DFT results

Within r2SCAN+rVV10, MoO2Cl2 adsorbed on a full inhibitor layer of bis(dimethylamino)dimethylsilane (bound by SiMe2(NMe2)2 + H* → SiC4H12N* + C2H7N; 0.7 per nm²) on methyl-terminated amorphous SiO2 with residual OH (2.8 Si-CH3 and 1.4 OH per nm²), a model of SiOCH (lateral cell area: 1.45 nm²) (remark: not checked against measurements; one patch of a glass that a learned potential made; the slab may have a lower form) is found to have a molecular ΔE_ads (negative for binding) of -0.50 eV.